First-principles data

At the SevenNet-l3i5 (machine-learned potential) level, the (10-11) surface of Mg6PtAg2 [P-3m1] (11.0 Å film) shows a surface energy of 0.6 J/m². According to N12, the CuRh5Y6(010) surface [Cmmm] (14.3 Å thick) has a work function of 3.1 eV. At the HSE06 hybrid DFT level, InPd2Th2 [P4/mbm] (remark: doubtful: it includes the strain energy of another functional's geometry) shows an energy of formation of -1.0 eV per atom. At the r2SCAN meta-GGA level, a palladium-for-nickel substitution (next to 4 Co and 8 Ni) in CuNi6Co [P4/mmm] (sublattice concentration 1/24) shows a substitution energy of 0.3 eV.